Computed values

We ran MS-B86bl on SrMg2SbBi in No. 156 (in the unit cell of BaMg2SbBi) and found that its calculated VBM–CBM gap is 0.8 eV. We ran HSE06 hybrid DFT on TaPtAl in No. 216 and found that its calculated VBM–CBM gap is 1.2 eV. When Cu7P in No. 225 is calculated with HSE12, the calculated VBM–CBM gap is 0.0 eV. When Ca2DyS3 in P-3m1 is calculated with HSE06 hybrid DFT, the calculated VBM–CBM gap is 0.0 eV. When ordered Ba0.2Ca0.8Te in No. 12 (-4.5% (001) biaxial strain, out-of-plane dimension fixed) is calculated with TM, the calculated VBM–CBM gap is 1.1 eV. When Ag2Ga2S3Te in C2 (-3% biaxial strain in the (001) plane) is calculated with HSE06 hybrid DFT, the calculated VBM–CBM gap is 2.1 eV. When ScAuCo4 in No. 216 is calculated with DFT (PBEsol), the calculated VBM–CBM gap is 0.0 eV. We ran LC-ωPBE on Sr2AlNbO6 in No. 225 ((111) in-plane biaxial strain of +2%) and found that its calculated VBM–CBM gap is 9.9 eV. When AlB3N4 in No. 215 (at 4 GPa) is calculated with AM05, the calculated VBM–CBM gap is 3.5 eV. We ran HISS on Cd3SSe2 in No. 36 and found that its calculated VBM–CBM gap is 2.2 eV. We ran rVV10 on Sn2In2STe4 in No. 164 and found that its calculated VBM–CBM gap is 0.0 eV. We ran HSE12s on Ca2PdNiZn in No. 44 ((001) in-plane biaxial strain of +1.5%) and found that its calculated VBM–CBM gap is 0.0 eV.